Calculations on Mo2TaSi2C5 (space group P3m1, trigonal) with r²SCAN yield an electronic DOS in a window of about ±0.4 eV centered on the Fermi energy of 0.473 states/eV per atom. With HSE, we obtain for neutral Ni_i in Al9Cu4Ni2 (space group P-3m1, trigonal) (45-atom supercell, referenced to the pure elements) (remark: doubtful: it includes the strain energy of another functional's geometry) a formation energy of -1.16 eV. With GGA-PBEsol, we obtain for Ga_Al (next to 6 Ni) in Al9Cu2Ni2Pt2 (space group P-3m1, trigonal) (site fraction 1/27) an electronic DOS in a window of about ±0.4 eV centered on the Fermi energy of 0.214 states/eV per atom. With HSE, we obtain for N substituting for O in BaBe2ZnB2O6F2 (space group P-3) (16.7% N) a unit-cell edge length a of 4.583 Å, a unit-cell parameter c of 8.121 Å, a mean dopant–nearest-neighbour distance of 1.454 Å and a change in average atomic volume of 5.083 %.